When tetragonal As1 S3 Y4 [I4/mmm] (in the unit cell of Y$_{4}$SbS$_{3}$) is calculated with r2SCAN, the average nearest-neighbor distance is 2.847 Å and the average distance from the As site to its 6 nearest neighbors is 2.863 Å. When tetragonal Ag1 Mg1 Ru1 Zr1 [P4mm] (in the unit cell of MgZrRuRh) is calculated with r2SCAN, the average nearest-neighbor distance is 2.682 Å and the average distance from the Ag site to its 14 nearest neighbors is 2.979 Å. When B1 barium monoxide (+4.5% shear deformation between [001] and [110]) is calculated with HSE06, the average nearest-neighbor distance is 2.765 Å, the minimum first-shell coordination distance d$_{min}$ of Ba is 2.765 Å and the longest Ba–neighbour distance in the first coordination sphere is 2.765 Å. When trigonal C5 Nb2 Si2 Ti1 [P3m1] (in the unit cell of ZrNb$_{2}$Si$_{2}$C$_{5}$) is calculated with r2SCAN, the average nearest-neighbor distance is 2.014 Å and the average distance from the Ti site to its 4 nearest neighbors is 2.060 Å. We ran r2SCAN on scheelite-type BaWO4 [I41/a] (+3% biaxial strain in the (001) plane, other dimensions held) and found that its average nearest-neighbor distance is 1.954 Å, its minimum first-shell coordination distance d$_{min}$ of Ba is 2.780 Å and its longest Ba–neighbour distance in the first coordination sphere is 2.905 Å. When CoRh [Amm2] (on the lattice of FeCo) is calculated with PBEsol, the average nearest-neighbor distance is 2.367 Å and the average distance from the Rh site to its 12 nearest neighbors is 2.424 Å. When HfTaTi2N4 [Pmm2] (on the lattice of HfZrTi2N4) is calculated with r2SCAN, the average nearest-neighbor distance is 2.185 Å and the average distance from the Ta site to its 6 nearest neighbors is 2.205 Å. We ran r2SCAN on cubic diamond (carbon) (+3.38% shear deformation between [001] and [110]) and found that its average nearest-neighbor distance is 1.519 Å, its minimum first-shell coordination distance d$_{min}$ of C is 1.519 Å and its longest C–neighbour distance in the first coordination sphere is 1.565 Å.